Computed values

Formula; Method; Remark; Unrelaxed W_sep [J/m2]; Monolayer–substrate separation [Å]; WF of the contact [eV]; Change in E_vac after adding the 2D layer [eV]
monolayer α-In2Se3 (octahedral In down) on Pd(110); r2SCAN+rVV10; -; 1.856; 1.852; 4.801; -0.691
monolayer GaSe on Ta(100); r2SCAN+rVV10; the sheet didn't stay whole; 5.391; 1.606; 3.987; 1.148
single-layer MoTe2/Os(0001) interface; r2SCAN+rVV10; -; 1.487; 2.589; 5.488; -1.133
monolayer InSe on W(111); r2SCAN+rVV10; the sheet didn't stay whole; 3.609; 1.695; 4.222; 0.943
single-layer arsenene/W(110) interface; r2SCAN+rVV10; the sheet didn't stay whole; 2.694; 2.324; 5.053; -0.467
single-layer PdS2/W(110) interface; r2SCAN+rVV10; the sheet didn't stay whole; 4.314; 1.99; 4.956; 0.399
monolayer h-BN on RuO2(110); r2SCAN+rVV10; -; 0.350; 2.577; 5.483; -0.183
monolayer HfS2 on Ir(100); r2SCAN+rVV10; the sheet didn't stay whole; 2.160; 2.145; 5.749; -0.634